Compound, Space group, Theory, Result
ScRh₂Ge, Cmcm, DFT (r2SCAN), absorption of a small sphere in water (400 to 700 nm) 14 μm²/μm³; absorption of a small sphere in water (700 to 1350 nm) 6.2 μm²/μm³
Zr₃Zn₅, Cmcm, DFT (r2SCAN), nearest neighbours (Zn–Zn) 2.54 Å; nearest neighbours (Zr–Zn) 2.71 Å
CsK₃Sb₂O₅, Cm, DFT (r2SCAN), energy above hull 22 meV/atom; cohesive energy 3.70 eV/atom; density 3.81 g/cm³; formation energy with spin-orbit coupling -1.646 eV/atom
Y₂Ni₃GaSn₄, P4̄m2, DFT (r2SCAN), nearest neighbours (Ni–Sn) 2.45 Å; nearest neighbours (Ga–Sn) 2.65 Å; nearest neighbours (Y–Ni) 3.22 Å